Calculated properties

We ran PBEsol on r2SCAN+rVV10 geometries on a substrate-free ZrO$_2$ film 6 cation layers thick, cut parallel to the ($\bar{1}$11) plane of the monoclinic P21/c crystal (each face with 2 H$_2$O taken up, 2 Al-for-Zr substitution plus 1 O vacancy per 44 Å² cell, dopants at the surface) (remark: the same calculation in r2SCAN+rVV10 missed its lab check; includes a lasting rearrangement of the host) and found that its Al segregation energy with respect to the middle of the slab (negative values favor segregation) is -0.960 eV per Al.